Simulation summary

When the gas-phase dissociative electron attachment e⁻ + TeMe(OSiMe3) → TeMe⁻ + OSiMe3 is calculated with CCSD(T)//ωB97X-D3(BJ) (remark: not checked against measurements), the reaction threshold energy from thermochemistry at 0 K is 1.20 eV.
When F⁻-induced Ge-H bond rupture in the GeH2(SiH3)-H cluster of SiGe, with NH4⁺, in water (3 extra explicit H2O, [preassociated etchant] = 1 M, direct route, no adduct) is calculated with ωB97M-V/C-PCM//B3LYP-D4 (remark: this method missed its lab check; ωB97M-V's barriers for Ge and SiGe are far above those from measured etch rates), the Gibbs energy of activation at 25 °C taken as the largest increase from the reactants or any preceding minimum is 147.5 kJ mol⁻¹ and the log10 of the per-bond transition state theory rate in s⁻¹ at 25 °C with 1 M preformed etchant complex is -13.0.